ωB97M-V/C-PCM//B3LYP-D4 predicts that aqueous acid attack by H3O⁺ on cluster-modeled low-k organosilicate (Si(OSiH3)2(CH3)-OSiH3) with hydrolytic Si-O bond rupture (associative attack at 1 molar etchant, with 3 more water molecules included explicitly) (remark: this method missed its lab check; probably too high, as the hydronium must stay beside the bond) has a Gibbs energy barrier at 25 °C (largest rise from the reactants or any minimum reached first) of 99.9 kJ/mol and a log10 of the Eyring rate per bond in s⁻¹ (25 °C, 1 mol/L of etchant) of -4.7. harmonic transition-state theory on optB88-vdW//rev-vdW-DF2 gives the surface step Rh(PF3)2* + AlH3Cl* → RhH(PF3)2* + AlH2Cl* on the Al/Rh-terminated (110) face of RhAl (remark: the same calculation in rev-vdW-DF2 missed its lab check on barriers; only an estimate, as no saddle converged) a log10 of the forward rate constant in s⁻¹ (200 °C, per site at unit coverages) of -5.8, a log10 of the forward rate constant in s⁻¹ (300 °C, per site at unit coverages) of -2.6, a log10 of the forward rate constant in s⁻¹ (400 °C, per site at unit coverages) of -0.3 and a log10 of the backward rate constant in s⁻¹ (300 °C, per site at unit coverages) of -4.4. HSE06 on r2SCAN+rVV10 geometries predicts that Ba-doped polar orthorhombic HfO2 (Pca2₁) with Ba on 3.12% of cation sites and charge-compensating vacancies on 1.56% of O sites ((111) film, 0% biaxial strain, one Hf31BaO63 SQS) (remark: not checked against measurements) has a computed band gap (counting any defect levels) of 5.58 eV. LAK on r2SCAN geometries predicts that an O atom (bonded to 1 In and 2 Ga; 2.85 Å from the defect) at an O vacancy holding one H (charge +1; as H on metal; the missing O was bonded to 1 In, 2 Ga and 1 Zn; nearest metals Ga at 1.9 Å, Ga at 2.2 Å, In at 2.3 Å, Zn at 2.5 Å and Ga at 3.0 Å) in amorphous InGaZnO4 with a low mass density of 4.75 g cm⁻³ (remark: such values missed their lab check; a learned potential made the glass) has a quadrupole coupling C_Q of ¹⁷O of 4.80 MHz. DFT-LDA gives a 4-layer stack of H-MoTe2 in AbA BcB CbC BcB stacking (atomic planes listed from the bottom, A/B/C for anions and a/b/c for cations) (remark: not checked against measurements) a spacing between the facing atomic planes of layers 1 and 2 (from the bottom) of 3.335 Å, a spacing between the facing atomic planes of layers 2 and 3 (from the bottom) of 3.291 Å and a spacing between the facing atomic planes of layers 3 and 4 (from the bottom) of 3.285 Å. ωB97X-D3(BJ) gives gaseous Nb(O)Me⁺ (doublet, cation of: methyloxoniobium) a Nb-O distance of 1.643 Å, a Nb-C distance of 2.106 Å and a C-Nb-O angle of 107 degrees. LAK on r2SCAN geometries gives a Zn atom (bonded to 5 O; to 4 O without the defect; 3.55 Å from the defect) at an O vacancy (charge +2; the missing O was bonded to 2 In, 1 Ga and 1 Zn; nearest metals Zn at 1.8 Å, Ga at 2.5 Å, In at 2.6 Å, In at 2.7 Å and Zn at 3.5 Å) in amorphous 4:2:3 indium-gallium-zinc oxide (remark: such values missed their lab check; a learned potential made the glass; the structure isn't a minimum in HSE06; the sign means little, as η is near 1) a quadrupole coupling C_Q of ⁶⁷Zn of -18.3 MHz. PBE0-D3(BJ)/SMD//B3LYP-D4 gives the aqueous cleavage of the Si-H bond of Si(OH)2F-H by F⁻ (3 further explicit waters, etchant at 1 mol/L, associative path) (remark: this method missed its lab check; the change with temperature is unreliable) a log10 of the Eyring rate per bond in s⁻¹ (80 °C, 1 mol/L of etchant) of 1.2. GGA-PBEsol predicts that vanadium replacing aluminum in B2 ruthenium aluminide (remark: not checked against measurements) has a change in formation energy at a hydrostatic volume change of -1.5% of -7 meV, a change in formation energy at a hydrostatic volume change of +1.5% of 9 meV, a change in formation energy at -2% biaxial strain in the (001) plane of -2 meV, a change in formation energy at +2% biaxial strain in the (001) plane of 24 meV, a change in formation energy at -1% strain under uniaxial stress along [100] of -1 meV and a change in formation energy at +1% strain under uniaxial stress along [100] of 3 meV. r²SCAN predicts that O bound to the Rh vacancy in RhSi (rhodium silicide) [Pnma, no. 62] (remark: not checked against measurements) has a log10 of the vacancies per host atom needed to trap half of the O (100 °C) of -39.8, a log10 of the vacancies per host atom needed to trap half of the O (400 °C) of -22.1 and a log10 of the vacancies per host atom needed to trap half of the O (800 °C) of -13.9. HSE06 + Boltzmann transport with a constant relaxation time gives BaPdSn3 [I4mm, no. 107] (r²SCAN geometry) (remark: the same calculation in r2SCAN missed its lab check on Hall coefficients for a constant mean free path; a component's sign depends on the scattering that is assumed) an ordinary weak-field Hall coefficient at 295 K (negative if electron-like) (field along a) of 2.83 ×10⁻¹⁰ m³/C, an ordinary weak-field Hall coefficient at 295 K (negative if electron-like) (field along c) of 5.76 ×10⁻¹⁰ m³/C and an ordinary weak-field Hall coefficient at 295 K (negative if electron-like) (averaged over directions) of 3.81 ×10⁻¹⁰ m³/C. transition-state theory on r2SCAN+rVV10 predicts that the reaction HfCp(NMe2)3 → Hf(C5H5)(NMe2)2* + NMe2* (HfCp(NMe2)3 = (cyclopentadienyl)tris(dimethylamido)hafnium) on a-TiO2 (4.1 OH/nm²) (at a gas pressure of 10 Pa, in a 1.46 nm² simulation cell) (remark: this method missed its lab check on sticking probabilities; a higher saddle may lie on the way; one patch of a glass that a learned potential made; the adsorbed molecule has a nearly broken bond; with estimated vibrations) has a log10 of the prefactor of the reaction from the adsorbed state in s⁻¹ (250 °C) of 13.1 and a log10 of the rate constant of the reaction from the adsorbed state in s⁻¹ (250 °C) of 11.1. RPBE on rescaled r2SCAN geometries gives a free-standing 1.17 nm thick (010) film of NiSi [Pnma] (7 atomic layers, with 3.5 H atoms/nm² adsorbed in an ordered layer on the top face, 300 K, current along [100]) (remark: not checked against measurements) a ballistic conductance per width of 7.47 G₀/nm, a ballistic conductance per cross-sectional area of 0.488 ×10¹⁵ S/m², a ratio to the bulk's ballistic conductance per area of 0.765, a ratio to the bulk's conductivity (at the same constant relaxation time) of 0.482 and a ratio to the clean film's ballistic conductance (along the same crystal direction) of 0.836. r2SCAN on r2SCAN+rVV10 geometries predicts that reacted F2 (split into 2 × F (on Mo)) on adsorbate-free Mo(110) (coverage 0.89 × 10¹⁴ cm⁻²) (remark: other products may be lower) has a work function with the adsorbate of 4.65 eV. LC-ωPBE-D3(BJ)/SMD//B3LYP-D4 predicts that the H3O⁺-promoted hydrolysis of the Si–N bond of the Si3N4 model cluster Si(NH2)3-N(SiH3)2 in water (associative attack at 1 molar etchant, with 3 more water molecules included explicitly) (remark: this method missed its lab check; the change with temperature is unreliable; probably overstates the barrier, as another protonated group would leave first; ωB97M-V's Si-N barriers are far below those from measured etch rates) has a log10 of the Eyring rate per bond in s⁻¹ (80 °C, 1 mol/L of etchant) of 1.6 and a log10 of the Eyring rate per bond in s⁻¹ (160 °C, 1 mol/L of etchant) of 3.4. r2SCAN-D4/SMD//B3LYP-D4 predicts that aqueous germanium–hydrogen bond oxidation in the GeH(SiH3)F–H cluster model of SiGe with H2O2 as the oxidant (1 M etchant plus 3 more explicit water molecules, one-step oxidation channel, not the lowest channel identified) (remark: this method missed its lab check; ωB97M-V's barriers for Ge and SiGe are far above those from measured etch rates) has a Gibbs energy barrier at 25 °C (largest rise from the reactants or any minimum reached first) of 89.5 kJ/mol. r2SCAN + transition-state theory with r2SCAN vibrations predicts that Al3Pd2 [P-3m1, no. 164] (0.2 at.% Pd-rich) (remark: this method missed its lab check on diffusion in compounds; a lower path may exist) has a Arrhenius activation energy at 300 °C of the net-transport (not tracer) diffusivity of Pd (in the basal plane) of 2.21 eV, a log10 of the net-transport (not tracer) diffusivity of Pd in cm²/s at 100 °C (in the basal plane) of -32.5, a log10 of the net-transport (not tracer) diffusivity of Pd in cm²/s at 300 °C (in the basal plane) of -22.1, a log10 of the net-transport (not tracer) diffusivity of Pd in cm²/s at 400 °C (in the basal plane) of -19.2, a prefactor of the net-transport (not tracer) diffusivity of Pd (in the basal plane) of 0.002 cm²/s and an activation volume of the net-transport (not tracer) diffusivity of Pd (in the basal plane) of 0.24 atomic volumes. PBE0-D3(BJ) gives the gas-phase reaction Al(CH3O)I2 → AlHI2 + HCHO (remark: the same calculation in ωB97M-V missed its lab check on main-group barriers; the saddle lies below the separated products) an activation enthalpy at 298 K (one step) of 181.0 kJ/mol and an activation entropy at 298 K and 1 bar (one step) of -9 J/(mol K). PBEsol + Landauer transport predicts that the Rh/TaN/Rh sandwich with fcc (111) metal and a 11-plane, Ta-terminated B1 TaN(111) interlayer (layers named in order from the bottom, domain matching 4:3:4 in surface cells, strain within 0.1%, close-packed rows offset in azimuth by 30° then 30° relative to the preceding layer, one lead twinned relative to the other) (remark: the same calculation in r2SCAN missed its lab check on sharp joins of pure metals; an idealized interface; a lower structure may exist) has a specific resistance of 1.67 fΩ m², a mean electron reflection probability of 78.6 % and a Landauer conductance per area of 0.4715 ×10¹⁵ S/m². ωB97M-V//r2SCAN+rVV10 predicts that the reaction Ni* + 2 Cl* + 2 Hhfac(g) → Ni(hfac)2(g) + 2 HCl(g) at the added Ni atom (originally bonded to 4 Cl) on NiCl2(10-14) with a single NiCl2 unit added (simulation cell with a 1.44 nm² cross-section parallel to the surface) (remark: r2SCAN+rVV10 missed its lab check on which materials etch; a structure isn't fully relaxed; another spin state is close in energy) has an overall reaction energy per atom removed of 0.85 eV. r2SCAN-D4//ωB97X-D3(BJ) predicts that dissociative ionization of gaseous VO(OH) into V(OH) + O⁺ + 2 e⁻ by electron impact (remark: not checked against measurements) has a thermochemical threshold energy at 0 K of 20.11 eV. ωB97M-V//ωB97X-D3(BJ) predicts that the reaction PtS2(g) + e⁻ → PtS⁻(g) + S(g) (remark: not checked against measurements; spin-contaminated) has a thermochemical threshold energy at 0 K of 1.12 eV. r²SCAN predicts that bulk SiGe (F-43m) in which 1.56% of the germanium sites are occupied by bismuth (impurity density 3.7×10²⁰ cm⁻³) (ordered alloy, periodic dopants in charge state q = 0, undoped lattice parameters from r2SCAN, w/o SOC) (remark: the same calculation in HSE06 missed its lab check) has a computed change in the band gap on doping (between the host-like band edges) of -0.028 eV. PBEsol ΔSCF on HSE06 geometries predicts that a Si atom (bonded to 3 O at 1.63 to 1.66 Å and 1 Si at 2.42 Å; 0.0 Å from the defect's centre; at the interface) at a Si dangling bond (backed by two O and one Si) (charge +1; at the interface) in a stack of Si(001) with an overlayer of SiO2 (model 2) (remark: atoms' shifts narrowly missed their lab check; one small model of the interface; the defect has rebonded away from its first site; the frozen core made Si's shifts 12% too large in test molecules) has a core-level Si 2p binding-energy shift (relative to the same atom without the defect) of 0.89 eV, an initial-state part of the Si 2p shift (relative to the same atom without the defect) of 0.90 eV and a final-state (screening) part of the Si 2p shift (relative to the same atom without the defect) of -0.01 eV.